DFT (r2SCAN) predicts that HfSc5N5 in C2/m, monoclinic has an interband ε2 (3 eV) of 2.8 and an interband ε2 (5 eV) of 5.4.

DFT (r2SCAN) gives PtPd2B in Pmmn, orthorhombic a states at the Fermi level per eV per atom of its element (Pd 4d) of 0.27, a states at the Fermi level per eV per atom of its element (Pt 5d) of 0.35 and a states at the Fermi level per eV per atom of its element (B 2p) of 0.21.

r2SCAN shifted to the HSE06 gap predicts that LiTlPaS3 in Cmcm has a refractive index at 589 nm (along a) of 2.51, a refractive index at 589 nm (along b) of 2.37 and a refractive index at 589 nm (along c) of 2.42.

DFT (r2SCAN) predicts that CdKCs2F6 in Fm-3m, cubic has a formation energy of -2.57 eV/atom.

DFT (r2SCAN) gives Eu7H12Cl2 in P-6, hexagonal an energy above hull of 0.0 meV/atom, a cohesive energy of 3.19 eV/atom and a density of 6.14 g/cm³.

r2SCAN+rVV10 predicts that CH3O3PSn in P2_1/c, monoclinic has a field gradient Vzz (Sn) of -26.9 ×10²¹ V/m², a field gradient's asymmetry (Sn) of 0.16, a field gradient Vzz (C) of -0.21 ×10²¹ V/m², a field gradient's asymmetry (C) of 0.81, a field gradient Vzz (P) of -2.90 ×10²¹ V/m² and a field gradient's asymmetry (P) of 0.12.

DFT (r2SCAN) predicts that Ta4VRu5 in P4/mmm has a permittivity at 633 nm (ε1) of 8.7 and a permittivity at 633 nm (ε2) of 26.

r2SCAN+rVV10 shifted to the HSE06 gap predicts that CaS2O6 in R3 has a refractive index at long wavelengths of 1.57, an electronic permittivity of 2.47, a refractive index at 589 nm of 1.59, a birefringence at long wavelengths of 0.025, a birefringence at 589 nm of 0.022 and a Abbe number of 58.